Simulation summary

Calculations on TiNi2B4 [Immm, #71] with r2SCAN (remark: doubtful) yield a density of states within about 0.2 eV of the Fermi level of 0.350 states/eV per atom.
With PET-OMat-S (machine-learned potential), we obtain for Eu2CdAsSb [Cmc2_1, #36] a shear modulus (Hill average) of 20.37 GPa, a Young's modulus (Hill average) of 51.90 GPa, a Poisson's ratio (Hill average) of 0.274, a longitudinal speed of sound in a polycrystal of 3.108 km/s, a transverse speed of sound in a polycrystal of 1.734 km/s and an elastic Debye temperature of 184.9 K.
With PBEsol, we obtain for ScCo2Sn [Pm-3m] a transverse speed of sound in a polycrystal of 3.029 km/s and an elastic Debye temperature of 411.2 K.
With LDA, we obtain for HfTaWN3 [P3m1, #156] a density of states within about 0.2 eV of the Fermi level of 0.396 states/eV per atom.
Calculations on MgSiO3 post-perovskite [Cmcm, #63] with AM05 (remark: doubtful) yield a hole mass (harmonic mean over directions) of 1.089 m_e.
With MN12-SX, we obtain for C8H4N2Se2 [P2_1/c, #14] a calculated band gap of 3.7 eV.
Calculations on Mn3As [Cmcm, #63] with PBEsol+DMFT (remark: not the ground state) yield a largest lasting moment of a d shell in the paramagnet of 3.710 μB and a largest instantaneous moment of a d shell of 3.825 μB.
With optB88-vdW+U, we obtain for BiCrCl6 [C2, #5] (with the lattice vectors of BiCrBr6) a magnetic moment of 0.4 μB per atom.